First-principles data

formula	case	method	remark	isotropic ²⁵Mg hyperfine coupling a [MHz]	axial ²⁵Mg hyperfine coupling b (A∥ = a + 2b) [MHz]
rock-salt magnesia	Li–Na complex (Li_Mg–Na_Mg), charge 0, spin 1, about C2v symmetry, nucleus: Mg with 6 O at 2.07 to 2.15 Å, 2.15 Å from the atom with the most spin, mean of 4 alike	HSE06	HSE06, which gave the structure, may spread the hole too far; the isotropic part lacks core polarization	1.13	-0.10